Simulation summary

compound & symmetry & theory & result \\
\hline
strontium lanthanum manganese oxide (Sr$_2$LaMn$_3$O$_9$) & C2/c, no. 15 & r2SCAN+U & DOS(E$_F$) 0.009 per eV per atom \\
La$_4$RhAg intermetallic & F$\bar{4}$3m, no. 216 & r2SCAN & La-5d N(E$_F$) per eV per La atom 1.12; La-4f N(E$_F$) per eV per La atom 0.097; Rh-4d N(E$_F$) per eV per Rh atom 0.23; Ag-4d N(E$_F$) per eV per Ag atom 0.064 \\